{"formula": "V_O near the a-HfO2/a-InGaZn4O7 interface", "case": "1.8 Å into the amorphous InGaZn4O7 from interface 1, at a site bonded to 1 Ga + 1 In + 2 Zn", "xc": "DFT-r2SCAN", "remark": "one site in one model; shallow levels aren't counted; a lower structure may be missing", "stable charge state across the a-InGaZn4O7 band gap [e]": 2}
{"formula": "oxygen vacancy with 2 incorporated fluorine atoms near the interface of amorphous Al2O3 on amorphous InGaZn4O7", "case": "2.2 Å into the amorphous InGaZn4O7 from interface 1", "xc": "DFT-r2SCAN", "remark": "one site in one model; shallow levels aren't counted", "stable charge state across the a-InGaZn4O7 band gap [e]": 0.00}